WC gives HfZrPtAu (P4mm) (remark: doubtful: it includes the strain energy of another functional's geometry) a ΔH_mix relative to HfZrAu2 (P4mm) and HfZrPt2 (P4mm) of 4.514 meV/atom.